Relaxed structures from a DFT study of these cases:
- (cyclopentadienyl)trimethoxohafnium adsorbed on a full inhibitor layer of acetic acid (bound by AcOH + OH* → C2H3O2* + H2O; 6.7 per nm²) on amorphous HfO2 with 6.7 OH per nm²
- the reaction [C2H3O2]* + HfCp(OMe)3 → OMe* + [C2H3O2]Hf(C5H5)(OMe)2* (HfCp(OMe)3 = (cyclopentadienyl)trimethoxohafnium) at a full inhibitor layer of acetic acid (bound by AcOH + OH* → C2H3O2* + H2O; 6.7 per nm²) on amorphous HfO2 with 6.7 OH per nm²
- (cyclopentadienyl)trimethoxohafnium adsorbed on a full inhibitor layer of acetic acid (bound by AcOH + OH* → C2H3O2* + H2O; 6.7 per nm²), less one molecule per cell, on amorphous HfO2 with 6.7 OH per nm²
- the reaction O-H* + HfCp(OMe)3 → O-Hf(C5H5)(OMe)2* + MeOH (HfCp(OMe)3 = (cyclopentadienyl)trimethoxohafnium) at a full inhibitor layer of acetic acid (bound by AcOH + OH* → C2H3O2* + H2O; 6.7 per nm²), less one molecule per cell, on amorphous HfO2 with 6.7 OH per nm²
- the reaction [C2H3O2]* + HfCp(OMe)3 → OMe* + [C2H3O2]Hf(C5H5)(OMe)2* (HfCp(OMe)3 = (cyclopentadienyl)trimethoxohafnium) at a full inhibitor layer of acetic acid (bound by AcOH + OH* → C2H3O2* + H2O; 6.7 per nm²), less one molecule per cell, on amorphous HfO2 with 6.7 OH per nm²
- the reaction O-H* + HfCp(OMe)3 → O-Hf(OMe)3* + CpH (HfCp(OMe)3 = (cyclopentadienyl)trimethoxohafnium) at a full inhibitor layer of acetic acid (bound by AcOH + OH* → C2H3O2* + H2O; 6.7 per nm²), less one molecule per cell, on amorphous HfO2 with 6.7 OH per nm²

They can include metastable forms and reference structures, such as a clean host or a free molecule. Learned potentials proposed many of the starting structures, and made any amorphous part.

A slab (C14H28Hf28O70), relaxed in r2SCAN+rVV10 with the first 49 atoms held:
140
Lattice="11.0452 0 0 -0.3012 10.8186 0 0 0 30" pbc="T T F"
H 3.936 6.808 6
O 4.147 7.473 6.655
H 0.503 1.544 7.021
H 2.618 3.776 7.005
O 1.034 0.885 7.479
O 1.971 3.436 7.627
H 6.892 8.544 7.691
O 1.544 9.102 7.87
O 9.528 8.735 8.066
Hf 3.057 7.979 8.209
H 4.377 10.627 8.22
O 2.018 6.307 8.3
O 4.565 9.685 8.312
O 6.901 8.257 8.61
Hf -0.088 9.996 8.559
O 10.165 4.413 8.75
Hf 2.333 1.742 8.914
O 4.261 1.958 8.916
Hf 1.026 4.792 8.981
H 6.879 6.044 8.958
O 9.872 0.572 9.287
O 6.962 5.309 9.578
O 7.571 2.533 9.751
Hf 8.725 8.243 9.782
O 1.72 0.124 9.932
Hf 5.617 9.168 10.042
O 1.548 3.061 10.13
Hf 8.717 4.309 10.109
O 3.958 7.954 10.117
Hf 5.618 2.347 10.356
O 9.403 6.454 10.389
O 10.53 9.066 10.431
O 5.564 0.263 10.567
Hf 8.797 1.012 10.78
O 7.66 9.826 10.836
O 0.983 5.385 10.872
O 5.046 4.194 10.951
O 6.887 7.56 10.973
O 9.74 2.813 11.216
Hf 6.206 5.764 11.69
O 1.466 8.172 11.661
Hf 0.733 10.249 11.7
Hf -0.152 6.857 11.828
Hf 0.517 3.438 11.92
O 7.726 4.499 11.956
O 4.279 2.079 12.061
O 6.846 1.814 12.203
Hf 3.387 7.977 12.179
O 5.192 9.052 12.168
O 9.975 0.18 12.218
O 1.001 1.496 12.328
O 4.172 6.111 12.337
O 2.8 10.158 12.548
O 10.297 5.014 12.573
Hf 5.198 0.302 12.662
Hf 4.012 4 12.676
O 9.395 8.094 12.786
Hf 7.39 8.682 12.78
O 2.134 3.885 13.322
O 6.757 6.825 13.468
O 6.682 10.456 13.508
Hf 7.346 3.113 13.692
O 5.602 4.129 13.744
O 0.402 9.897 13.687
Hf 10.728 1.054 13.937
O 0.429 6.817 13.898
O 8.779 1.711 14.225
O -0.082 3.101 14.227
O 3.007 8.097 14.233
O 4.302 0.365 14.532
Hf 10.223 5.079 14.542
Hf 2.207 10.053 14.633
O 8.249 4.633 14.793
Hf 10.115 8.607 14.86
O 7.929 8.747 14.87
O 1.57 1.181 15.038
Hf 7.933 0.122 15.219
O 6.479 1.811 15.24
Hf 1.781 3.21 15.263
O 9.631 10.562 15.301
Hf 7.406 6.601 15.388
O 9.418 6.733 15.378
Hf 1.843 6.844 15.385
O 3.342 5.465 15.451
O 0.794 5 15.765
O 0.985 8.673 15.761
O 3.787 2.877 16.034
O 5.66 7.869 16.063
O 5.815 10.075 16.229
Hf 4.898 1.194 16.261
O 6.238 5.203 16.515
O 3.033 10.355 16.683
C 5.68 8.898 16.753
Hf 4.307 4.692 16.951
O 9.693 8.608 17.125
H 6.841 4.774 17.206
O 8.207 0.653 17.288
O 1.096 2.751 17.271
O 7.913 7.261 17.405
H 0.734 0.146 17.65
O 1.913 7.027 17.571
C 2.821 0.12 17.737
C 8.922 7.918 17.824
O 6.197 1.294 18.019
H 1.078 9.412 18.106
C 7.418 1.035 18.195
O 3.481 1.058 18.215
O 2.544 4.181 18.161
O 3.953 6.382 18.179
C 5.583 8.872 18.249
C 1.58 3.373 18.254
C 1.209 10.483 18.257
C 2.804 6.861 18.434
O 7.438 4.213 18.599
H 5.558 7.857 18.625
H 4.702 9.434 18.567
H 6.451 9.403 18.646
O 5.237 3.87 18.681
C 6.39 4.015 19.231
C 9.183 7.826 19.307
H 1.089 10.791 19.294
H 9.484 6.8 19.531
C 7.994 1.164 19.575
H 8.522 2.119 19.622
H 0.232 2.371 19.584
C 0.969 3.17 19.606
H 9.968 8.518 19.608
H 8.72 0.368 19.744
H 0.484 4.101 19.91
C 2.523 7.246 19.854
H 8.266 8.015 19.865
H 1.505 7.609 19.97
H 3.233 8.016 20.166
H 7.213 1.154 20.331
H 1.758 2.952 20.326
H 2.696 6.374 20.487
C 6.39 3.972 20.737
H 5.769 3.149 21.088
H 7.399 3.9 21.134
H 5.93 4.898 21.095

A slab (C22H42Hf29O73), relaxed in r2SCAN+rVV10 with the first 49 atoms held:
166
Lattice="11.0452 0 0 -0.3012 10.8186 0 0 0 35" pbc="T T F"
H 3.936 6.808 6
O 4.147 7.473 6.655
H 0.503 1.544 7.021
H 2.618 3.776 7.005
O 1.034 0.885 7.479
O 1.971 3.436 7.627
H 6.892 8.544 7.691
O 1.544 9.102 7.869
O 9.528 8.735 8.066
Hf 3.057 7.979 8.209
H 4.377 10.627 8.22
O 2.018 6.307 8.3
O 4.565 9.685 8.311
O 6.901 8.257 8.61
Hf -0.088 9.996 8.559
O 10.165 4.413 8.75
Hf 2.333 1.742 8.914
O 4.261 1.958 8.916
Hf 1.026 4.792 8.981
H 6.879 6.044 8.958
O 9.872 0.572 9.287
O 6.962 5.309 9.578
O 7.571 2.533 9.751
Hf 8.725 8.243 9.782
O 1.72 0.124 9.932
Hf 5.617 9.168 10.042
O 1.548 3.061 10.13
Hf 8.717 4.309 10.109
O 3.958 7.954 10.117
Hf 5.618 2.347 10.356
O 9.403 6.454 10.389
O 10.53 9.066 10.431
O 5.564 0.263 10.567
Hf 8.797 1.012 10.78
O 7.66 9.826 10.836
O 0.983 5.385 10.872
O 5.046 4.194 10.951
O 6.887 7.56 10.973
O 9.74 2.813 11.216
Hf 6.206 5.764 11.69
O 1.466 8.172 11.661
Hf 0.733 10.249 11.7
Hf -0.152 6.857 11.828
Hf 0.517 3.438 11.92
O 7.726 4.499 11.956
O 4.279 2.079 12.061
O 6.846 1.814 12.203
Hf 3.387 7.977 12.179
O 5.192 9.052 12.168
O 9.972 0.172 12.201
O 1.006 1.488 12.32
O 4.187 6.111 12.336
O 2.823 10.172 12.54
O 10.29 5.025 12.57
Hf 5.168 0.3 12.675
Hf 4.035 3.997 12.699
O 9.378 8.097 12.769
Hf 7.379 8.691 12.774
O 2.149 3.876 13.281
O 6.759 6.81 13.467
O 6.672 10.462 13.515
Hf 7.367 3.119 13.665
O 0.408 9.892 13.664
O 5.635 4.142 13.775
Hf 10.707 1.043 13.911
O 0.402 6.852 13.917
O 8.766 1.709 14.239
O 10.948 3.092 14.163
O 2.976 8.124 14.225
Hf 10.267 5.095 14.534
O 4.309 0.439 14.561
Hf 2.217 10.047 14.623
O 8.272 4.594 14.826
Hf 10.131 8.577 14.818
O 7.909 8.717 14.872
O 1.504 1.144 15.055
Hf 7.918 0.113 15.229
Hf 1.808 3.131 15.2
O 9.605 10.534 15.234
O 6.525 1.844 15.35
O 3.499 5.673 15.404
Hf 7.393 6.636 15.369
O 9.403 6.714 15.39
Hf 1.856 6.852 15.481
O 0.918 4.949 15.628
O 0.966 8.714 15.745
O 3.8 2.962 15.795
O 5.739 7.863 16.182
O 5.785 10.081 16.199
Hf 4.909 1.281 16.33
H 9.76 3.017 16.512
H 7.969 4.136 16.588
O 2.995 10.371 16.644
O 6.371 5.354 16.672
Hf 4.438 4.779 16.81
C 5.561 8.947 16.77
O 9.599 8.709 17.031
O 8.339 0.552 17.315
O 1.293 2.828 17.293
C 9.647 3.592 17.434
O 8.298 4.06 17.513
H 10.345 4.431 17.463
O 2.64 7.306 17.505
H 0.681 0.473 17.612
O 0.538 6.725 17.552
O 8.072 7.172 17.609
C 2.731 0.123 17.663
H 0.772 9.596 17.767
C 8.884 8.177 17.875
O 5.012 3.039 18.025
O 2.66 4.423 18.001
O 6.304 0.983 18.103
C 1.535 7.182 18.145
C 1.061 10.586 18.102
O 3.401 1.02 18.205
C 1.78 3.541 18.213
H 4.197 8.309 18.23
C 5.095 8.923 18.187
C 7.542 0.84 18.254
H 9.852 2.914 18.259
H 4.925 9.914 18.592
O 4.949 5.752 18.652
Hf 7.1 5.606 18.776
H 5.855 8.399 18.773
C 5.403 3.035 19.244
H 0.977 10.718 19.181
H 10.404 5.921 19.334
C 8.884 8.737 19.255
H 9.596 9.556 19.298
H 7.885 9.097 19.493
C 8.094 1.017 19.642
C 1.27 3.356 19.606
O 6.333 3.779 19.627
C 1.449 7.614 19.58
H 9.173 0.889 19.66
H 8.829 3.756 19.705
H 0.356 3.947 19.739
H 3.219 5.602 19.748
H 0.515 8.149 19.736
H 1.024 2.31 19.781
C 4.243 5.94 19.867
H 2.296 8.237 19.859
H 7.827 2.004 20.016
H 9.118 7.96 19.985
H 4.903 1.15 20.092
H 4.252 6.997 20.137
C 9.828 5.668 20.215
H 1.419 6.736 20.228
O 6.826 6.911 20.153
H 7.628 0.292 20.312
C 4.74 2.205 20.296
H 3.664 2.358 20.264
H 1.987 3.714 20.341
C 8.789 4.673 20.274
H 4.714 5.38 20.681
H 5.94 8.463 21.157
H 5.146 2.475 21.268
C 6.641 7.631 21.325
C 9.916 6.264 21.465
C 8.315 4.659 21.632
H 10.558 7.093 21.737
H 7.588 8.04 21.691
H 7.547 4 22.014
H 6.236 6.988 22.113
C 8.99 5.63 22.34
H 8.826 5.895 23.377

A slab (C21H38Hf29O72), relaxed in r2SCAN+rVV10 with the first 49 atoms held:
160
Lattice="11.0452 0 0 -0.3012 10.8186 0 0 0 35" pbc="T T F"
H 3.936 6.808 6
O 4.147 7.473 6.655
H 0.503 1.544 7.021
H 2.618 3.776 7.005
O 1.034 0.885 7.479
O 1.971 3.436 7.627
H 6.892 8.544 7.691
O 1.544 9.102 7.869
O 9.528 8.735 8.066
Hf 3.057 7.979 8.209
H 4.377 10.627 8.22
O 2.018 6.307 8.3
O 4.565 9.685 8.311
O 6.901 8.257 8.61
Hf -0.088 9.996 8.559
O 10.165 4.413 8.75
Hf 2.333 1.742 8.914
O 4.261 1.958 8.916
Hf 1.026 4.792 8.981
H 6.879 6.044 8.958
O 9.872 0.572 9.287
O 6.962 5.309 9.578
O 7.571 2.533 9.751
Hf 8.725 8.243 9.782
O 1.72 0.124 9.932
Hf 5.617 9.168 10.042
O 1.548 3.061 10.13
Hf 8.717 4.309 10.109
O 3.958 7.954 10.117
Hf 5.618 2.347 10.356
O 9.403 6.454 10.389
O 10.53 9.066 10.431
O 5.564 0.263 10.567
Hf 8.797 1.012 10.78
O 7.66 9.826 10.836
O 0.983 5.385 10.872
O 5.046 4.194 10.951
O 6.887 7.56 10.973
O 9.74 2.813 11.216
Hf 6.206 5.764 11.69
O 1.466 8.172 11.661
Hf 0.733 10.249 11.7
Hf -0.152 6.857 11.828
Hf 0.517 3.438 11.92
O 7.726 4.499 11.956
O 4.279 2.079 12.061
O 6.846 1.814 12.203
Hf 3.387 7.977 12.179
O 5.192 9.052 12.168
O 9.958 0.18 12.216
O 0.994 1.491 12.329
O 4.193 6.105 12.356
O 2.815 10.166 12.534
O 10.299 5.024 12.551
Hf 5.169 0.296 12.675
Hf 4.036 3.988 12.703
O 9.379 8.09 12.775
Hf 7.376 8.68 12.78
O 2.152 3.889 13.295
O 6.765 6.793 13.453
O 6.677 10.46 13.517
Hf 7.371 3.113 13.677
O 0.392 9.904 13.669
O 5.607 4.081 13.835
Hf 10.689 1.05 13.93
O 0.413 6.855 13.914
O 10.945 3.107 14.18
O 2.977 8.122 14.226
O 8.745 1.703 14.283
O 4.287 0.429 14.549
Hf 10.282 5.113 14.512
Hf 2.202 10.04 14.618
O 8.287 4.648 14.687
Hf 10.115 8.579 14.821
O 7.911 8.698 14.865
O 1.493 1.169 15.053
Hf 1.795 3.158 15.217
Hf 7.887 0.073 15.254
O 9.594 10.538 15.271
O 6.529 1.765 15.441
Hf 7.422 6.557 15.352
O 9.429 6.707 15.433
O 3.491 5.616 15.489
Hf 1.878 6.863 15.511
O 0.897 4.988 15.665
O 0.948 8.711 15.741
O 3.795 2.905 15.853
O 5.71 7.731 16.037
O 5.672 9.943 16.092
Hf 4.871 1.201 16.347
H 9.006 3.669 16.607
O 6.505 5.184 16.663
C 5.57 8.799 16.669
O 2.913 10.426 16.655
Hf 4.517 4.679 16.796
O 9.6 8.647 17.048
O 1.261 2.923 17.28
O 2.967 7.657 17.334
O 8.142 0.148 17.434
H 0.575 0.595 17.356
C 2.603 0.222 17.625
C 9.141 3.947 17.642
H 10.281 5.856 17.601
O 7.952 7.226 17.604
O 0.983 6.844 17.67
H 0.601 9.737 17.694
C 8.922 8.059 17.889
C 0.89 10.747 17.966
O 6.103 0.703 18.142
O 5.165 2.969 18.089
O 2.776 4.35 18.065
C 1.981 7.473 18.106
C 5.347 8.74 18.144
O 3.271 1.101 18.195
C 1.803 3.556 18.222
C 9.766 5.1 18.16
C 7.298 0.379 18.344
H 5.017 7.749 18.399
H 4.656 9.504 18.485
H 8.031 2.34 18.634
O 5.065 5.704 18.602
H 6.316 8.904 18.619
C 8.619 3.227 18.725
Hf 7.251 5.334 18.663
H 1.008 0.168 19.013
C 5.406 2.987 19.346
C 9.264 8.332 19.322
H 9.573 9.371 19.399
C 1.963 8.022 19.507
H 0.21 3.158 19.578
C 1.287 3.295 19.602
C 9.636 5.075 19.565
H 3.296 5.818 19.635
H 10.136 7.719 19.554
H 1.154 8.745 19.585
C 7.735 0.278 19.786
O 6.251 3.777 19.827
C 4.36 5.93 19.811
H 2.905 8.5 19.763
H 8.812 0.396 19.875
H 1.734 2.354 19.928
C 8.924 3.917 19.922
H 4.587 1.112 19.999
H 8.461 8.08 20.007
H 4.58 6.933 20.182
H 1.752 7.221 20.215
H 7.148 10.118 20.179
C 4.679 2.137 20.338
H 1.564 4.089 20.293
H 10.022 5.808 20.254
O 7.082 6.436 20.282
H 7.223 1.033 20.381
H 3.671 2.539 20.438
H 4.661 5.221 20.586
H 8.615 3.633 20.916
H 5.184 2.206 21.298
C 7.28 6.346 21.655
H 8.349 6.361 21.914
H 6.852 5.419 22.06
H 6.799 7.189 22.168

A slab (C22H42Hf29O73), relaxed in r2SCAN+rVV10 with the first 49 atoms held:
166
Lattice="11.0452 0 0 -0.3012 10.8186 0 0 0 35" pbc="T T F"
H 3.936 6.808 6
O 4.147 7.473 6.655
H 0.503 1.544 7.021
H 2.618 3.776 7.005
O 1.034 0.885 7.479
O 1.971 3.436 7.627
H 6.892 8.544 7.691
O 1.544 9.102 7.869
O 9.528 8.735 8.066
Hf 3.057 7.979 8.209
H 4.377 10.627 8.22
O 2.018 6.307 8.3
O 4.565 9.685 8.311
O 6.901 8.257 8.61
Hf -0.088 9.996 8.559
O 10.165 4.413 8.75
Hf 2.333 1.742 8.914
O 4.261 1.958 8.916
Hf 1.026 4.792 8.981
H 6.879 6.044 8.958
O 9.872 0.572 9.287
O 6.962 5.309 9.578
O 7.571 2.533 9.751
Hf 8.725 8.243 9.782
O 1.72 0.124 9.932
Hf 5.617 9.168 10.042
O 1.548 3.061 10.13
Hf 8.717 4.309 10.109
O 3.958 7.954 10.117
Hf 5.618 2.347 10.356
O 9.403 6.454 10.389
O 10.53 9.066 10.431
O 5.564 0.263 10.567
Hf 8.797 1.012 10.78
O 7.66 9.826 10.836
O 0.983 5.385 10.872
O 5.046 4.194 10.951
O 6.887 7.56 10.973
O 9.74 2.813 11.216
Hf 6.206 5.764 11.69
O 1.466 8.172 11.661
Hf 0.733 10.249 11.7
Hf -0.152 6.857 11.828
Hf 0.517 3.438 11.92
O 7.726 4.499 11.956
O 4.279 2.079 12.061
O 6.846 1.814 12.203
Hf 3.387 7.977 12.179
O 5.192 9.052 12.168
O 9.966 0.153 12.208
O 0.991 1.481 12.33
O 4.174 6.11 12.339
O 10.291 5.021 12.565
O 2.81 10.18 12.558
Hf 5.176 0.301 12.674
Hf 4.023 3.998 12.7
O 9.399 8.086 12.788
Hf 7.399 8.682 12.77
O 2.13 3.863 13.308
O 6.778 6.818 13.452
O 6.672 10.448 13.515
Hf 7.375 3.122 13.664
O 5.631 4.107 13.745
O 0.414 9.865 13.697
Hf 10.677 1.024 13.919
O 0.445 6.823 13.888
O 10.9 3.083 14.16
O 3.03 8.151 14.22
O 8.746 1.683 14.251
Hf 10.252 5.09 14.53
O 4.285 0.463 14.557
Hf 2.222 10.067 14.649
O 8.263 4.64 14.793
Hf 10.151 8.593 14.886
O 7.937 8.714 14.867
O 1.472 1.119 15.054
Hf 7.888 0.085 15.243
Hf 1.717 3.113 15.21
O 6.504 1.818 15.311
Hf 1.918 6.822 15.35
O 9.599 10.539 15.288
O 3.536 5.619 15.381
Hf 7.437 6.652 15.37
O 9.449 6.725 15.4
O 0.882 4.965 15.671
O 1.034 8.624 15.814
O 3.618 2.946 15.967
O 5.67 7.773 16.012
O 5.746 9.993 16.155
Hf 4.867 1.343 16.305
O 6.255 5.183 16.537
C 5.503 8.836 16.654
O 2.989 10.508 16.696
H 8.361 3.066 17.138
Hf 3.948 4.846 17.106
O 9.687 8.646 17.1
O 0.943 2.806 17.231
C 6.565 4.162 17.233
O 8.137 0.474 17.356
O 2.361 6.611 17.447
O 7.904 7.31 17.412
H 0.656 0.453 17.629
O 5.6 3.407 17.564
H 8.583 4.767 17.621
C 2.731 0.271 17.725
C 7.942 3.893 17.718
C 8.862 8.047 17.824
H 0.874 9.63 17.898
O 6.085 0.94 18.107
H 4.223 8.011 18.12
C 5.032 8.734 18.066
O 3.372 1.205 18.237
C 1.082 10.66 18.174
C 7.308 0.712 18.284
C 1.428 3.275 18.289
O 2.479 3.99 18.321
O 0.433 6.159 18.502
C 1.495 6.746 18.456
H 4.761 9.693 18.494
H 5.858 8.287 18.63
O 4.676 5.716 18.743
H 7.874 3.582 18.762
H 2.438 8.55 19.147
H 1.265 0.026 19.241
C 9.016 8.188 19.312
H 10.931 2.364 19.46
C 0.769 2.983 19.596
H 9.797 7.484 19.609
C 1.957 7.664 19.552
H 9.359 9.192 19.558
H 8.903 0.636 19.714
C 7.821 0.732 19.693
H 8.096 7.938 19.837
H 0.496 3.926 20.069
H 2.702 7.133 20.15
H 7.5 1.656 20.175
H 1.489 2.486 20.248
H 1.121 7.938 20.193
H 7.066 10.727 20.249
H 9.783 5.293 20.341
H 5.101 1.771 20.353
Hf 5.001 5.403 20.611
O 5.819 3.646 20.842
H 8.211 5.663 21.006
C 5.242 2.414 21.226
C 9.21 5.291 21.278
H 1.339 5.605 21.337
O 6.176 6.809 21.256
H 8.707 3.076 21.458
O 3.368 5.362 21.606
H 4.268 2.563 21.709
H 6.642 8.756 21.726
H 5.896 1.907 21.945
C 9.129 3.951 21.929
C 2.07 5.386 22.121
H 10.055 7.201 22.201
C 6.557 7.769 22.197
C 9.828 6.152 22.332
H 1.812 4.419 22.563
H 7.528 7.513 22.634
H 1.976 6.154 22.894
H 5.825 7.844 23.009
C 9.608 4.04 23.186
C 10.042 5.409 23.437
H 9.659 3.237 23.909
H 10.469 5.758 24.368

A slab (C17H36Hf29O73), relaxed in r2SCAN+rVV10 with the first 49 atoms held:
155
Lattice="11.0452 0 0 -0.3012 10.8186 0 0 0 35" pbc="T T F"
H 3.936 6.808 6
O 4.147 7.473 6.655
H 0.503 1.544 7.021
H 2.618 3.776 7.005
O 1.034 0.885 7.479
O 1.971 3.436 7.627
H 6.892 8.544 7.691
O 1.544 9.102 7.869
O 9.528 8.735 8.066
Hf 3.057 7.979 8.209
H 4.377 10.627 8.22
O 2.018 6.307 8.3
O 4.565 9.685 8.311
O 6.901 8.257 8.61
Hf -0.088 9.996 8.559
O 10.165 4.413 8.75
Hf 2.333 1.742 8.914
O 4.261 1.958 8.916
Hf 1.026 4.792 8.981
H 6.879 6.044 8.958
O 9.872 0.572 9.287
O 6.962 5.309 9.578
O 7.571 2.533 9.751
Hf 8.725 8.243 9.782
O 1.72 0.124 9.932
Hf 5.617 9.168 10.042
O 1.548 3.061 10.13
Hf 8.717 4.309 10.109
O 3.958 7.954 10.117
Hf 5.618 2.347 10.356
O 9.403 6.454 10.389
O 10.53 9.066 10.431
O 5.564 0.263 10.567
Hf 8.797 1.012 10.78
O 7.66 9.826 10.836
O 0.983 5.385 10.872
O 5.046 4.194 10.951
O 6.887 7.56 10.973
O 9.74 2.813 11.216
Hf 6.206 5.764 11.69
O 1.466 8.172 11.661
Hf 0.733 10.249 11.7
Hf -0.152 6.857 11.828
Hf 0.517 3.438 11.92
O 7.726 4.499 11.956
O 4.279 2.079 12.061
O 6.846 1.814 12.203
Hf 3.387 7.977 12.179
O 5.192 9.052 12.168
O 9.96 0.155 12.213
O 0.987 1.481 12.33
O 4.176 6.11 12.338
O 10.295 5.022 12.566
O 2.807 10.178 12.554
Hf 5.179 0.301 12.672
Hf 4.024 3.998 12.7
O 9.4 8.083 12.79
Hf 7.402 8.682 12.772
O 2.132 3.86 13.308
O 6.776 6.82 13.452
O 6.676 10.45 13.517
Hf 7.38 3.126 13.654
O 5.635 4.107 13.742
O 0.408 9.865 13.698
Hf 10.672 1.025 13.922
O 0.449 6.82 13.894
O 10.902 3.084 14.164
O 3.025 8.151 14.221
O 8.743 1.689 14.267
O 4.279 0.463 14.547
Hf 10.265 5.095 14.532
Hf 2.217 10.066 14.646
O 8.275 4.651 14.763
Hf 10.15 8.596 14.899
O 7.933 8.71 14.868
O 1.471 1.116 15.052
Hf 1.723 3.106 15.207
Hf 7.88 0.082 15.253
O 6.499 1.813 15.312
O 9.592 10.543 15.293
O 3.55 5.644 15.38
Hf 7.443 6.647 15.367
O 9.454 6.726 15.406
Hf 1.915 6.829 15.362
O 0.899 4.956 15.682
O 1.036 8.633 15.818
O 3.633 2.964 15.95
O 5.667 7.75 16.033
O 5.737 9.975 16.136
Hf 4.851 1.347 16.29
O 6.275 5.135 16.493
C 5.474 8.827 16.643
O 2.993 10.515 16.688
H 8.376 3.066 16.825
Hf 3.978 4.867 17.095
O 9.652 8.675 17.094
O 0.955 2.772 17.234
C 6.59 4.111 17.185
O 8.098 0.447 17.39
O 7.899 7.3 17.418
O 2.403 6.598 17.467
O 5.617 3.4 17.587
C 7.988 3.78 17.555
H 8.615 4.67 17.554
H 0.666 0.064 17.666
C 2.754 0.234 17.75
C 8.834 8.071 17.822
C 4.946 8.759 18.039
O 6.03 0.921 18.093
H 4.106 8.07 18.08
O 3.348 1.212 18.231
O 0.313 6.429 18.233
H 1.148 9.417 18.17
C 7.249 0.699 18.296
C 1.421 3.294 18.272
O 2.472 4.012 18.292
C 1.184 10.499 18.285
C 1.495 6.609 18.444
H 4.698 9.733 18.442
H 7.992 3.318 18.539
H 5.74 8.302 18.638
O 4.789 5.759 18.672
C 8.962 8.272 19.308
H 1.039 10.817 19.316
H 10.851 2.519 19.436
H 9.263 9.298 19.513
C 0.73 3.074 19.579
H 9.764 7.613 19.646
C 7.714 0.731 19.724
H 9.311 5.269 19.71
H 8.798 0.796 19.784
C 2.039 6.844 19.827
H 2.822 7.602 19.828
H 8.043 8.016 19.835
H 0.526 4.04 20.043
H 7.238 1.564 20.245
H 1.403 2.525 20.239
H 2.486 5.912 20.183
H 7.085 10.629 20.215
O 7.361 5.145 20.355
Hf 5.517 5.708 20.44
H 1.229 7.127 20.497
H 3.842 2.623 20.565
C 8.725 4.997 20.595
H 8.958 3.956 20.857
H 4.657 9.371 20.912
O 5.354 7.462 21.235
O 4.498 4.389 21.415
H 9.052 5.633 21.426
C 4.023 3.079 21.545
C 4.943 8.696 21.728
H 4.746 2.459 22.086
H 3.086 3.074 22.114
H 5.751 9.173 22.295
H 4.082 8.585 22.397

A slab (C14H28Hf28O70), relaxed in r2SCAN+rVV10 with the first 49 atoms held:
140
Lattice="11.0452 0 0 -0.3012 10.8186 0 0 0 30" pbc="T T F"
H 3.936 6.808 6
O 4.147 7.473 6.655
H 0.503 1.544 7.021
H 2.618 3.776 7.005
O 1.034 0.885 7.479
O 1.971 3.436 7.627
H 6.892 8.544 7.691
O 1.544 9.102 7.87
O 9.528 8.735 8.066
Hf 3.057 7.979 8.209
H 4.377 10.627 8.22
O 2.018 6.307 8.3
O 4.565 9.685 8.312
O 6.901 8.257 8.61
Hf -0.088 9.996 8.559
O 10.165 4.413 8.75
Hf 2.333 1.742 8.914
O 4.261 1.958 8.916
Hf 1.026 4.792 8.981
H 6.879 6.044 8.958
O 9.872 0.572 9.287
O 6.962 5.309 9.578
O 7.571 2.533 9.751
Hf 8.725 8.243 9.782
O 1.72 0.124 9.932
Hf 5.617 9.168 10.042
O 1.548 3.061 10.13
Hf 8.717 4.309 10.109
O 3.958 7.954 10.117
Hf 5.618 2.347 10.356
O 9.403 6.454 10.389
O 10.53 9.066 10.431
O 5.564 0.263 10.567
Hf 8.797 1.012 10.78
O 7.66 9.826 10.836
O 0.983 5.385 10.872
O 5.046 4.194 10.951
O 6.887 7.56 10.973
O 9.74 2.813 11.216
Hf 6.206 5.764 11.69
O 1.466 8.172 11.661
Hf 0.733 10.249 11.7
Hf -0.152 6.857 11.828
Hf 0.517 3.438 11.92
O 7.726 4.499 11.956
O 4.279 2.079 12.061
O 6.846 1.814 12.203
Hf 3.387 7.977 12.179
O 5.192 9.052 12.168
O 9.968 0.178 12.234
O 0.996 1.479 12.311
O 4.179 6.107 12.334
O 10.293 5.02 12.57
O 2.811 10.147 12.56
Hf 5.205 0.301 12.67
Hf 3.99 4.008 12.656
O 9.408 8.097 12.796
Hf 7.406 8.699 12.773
O 2.111 3.824 13.226
O 6.77 6.85 13.467
O 6.686 10.459 13.531
Hf 7.399 3.09 13.672
O 5.623 4.137 13.703
O 0.419 9.899 13.699
O 0.444 6.811 13.911
Hf 10.775 1.064 13.95
O 8.814 1.722 14.226
O -0.065 3.116 14.217
O 3.002 8.052 14.246
O 4.333 0.347 14.544
Hf 10.182 5.084 14.542
Hf 2.227 10.054 14.644
O 8.223 4.651 14.782
Hf 10.132 8.624 14.876
O 7.945 8.771 14.875
O 1.623 1.211 15.018
H 5.74 4.857 14.963
Hf 7.952 0.15 15.234
O 6.48 1.826 15.175
Hf 1.802 3.308 15.235
O 3.124 5.149 15.231
O 9.65 10.581 15.319
Hf 7.411 6.686 15.401
Hf 1.81 6.813 15.421
O 9.431 6.753 15.392
O 0.707 4.99 15.801
O 1.015 8.674 15.779
O 5.875 5.308 15.881
O 3.843 2.908 16.148
O 5.702 7.958 16.124
Hf 4.92 1.227 16.263
O 5.879 10.158 16.365
O 3.046 10.385 16.69
C 5.673 8.967 16.835
Hf 4.216 4.79 16.897
O 9.681 8.638 17.126
O 8.208 0.86 17.263
O 1.202 2.809 17.285
O 3.327 6.734 17.352
O 7.901 7.3 17.424
H 0.773 0.258 17.672
O 1.177 6.887 17.706
C 2.854 0.131 17.761
C 8.934 7.933 17.834
O 6.216 1.606 17.948
C 7.444 1.365 18.133
H 1.031 9.476 18.07
O 2.599 4.246 18.248
C 2.314 6.862 18.179
O 3.551 1.02 18.276
C 1.625 3.43 18.288
C 5.458 8.883 18.314
C 1.22 10.532 18.261
O 7.581 4.48 18.53
O 5.372 4.844 18.588
H 5.21 7.868 18.608
H 4.697 9.596 18.636
H 6.396 9.187 18.788
C 6.587 4.897 19.091
C 9.247 7.8 19.3
H 1.11 10.804 19.309
H 8.725 2.497 19.361
C 8.042 1.654 19.476
H 9.486 6.751 19.492
H 0.344 2.33 19.6
C 0.928 3.247 19.6
C 2.601 7.021 19.632
H 10.09 8.431 19.575
H 0.244 4.092 19.726
H 8.616 0.786 19.806
H 3.005 8.022 19.802
H 3.359 6.297 19.935
H 8.37 8.044 19.902
H 7.274 1.916 20.199
H 1.689 6.9 20.212
H 1.646 3.261 20.418
H 6.311 6.564 20.397
C 6.627 5.52 20.467
H 7.629 5.473 20.887
H 5.916 5.013 21.122
